Zr₃S₅Te (P3m1, No. 156) by rVV10 => softest optical mode frequency at q = 0 (negative if unstable) 21.97 cm-1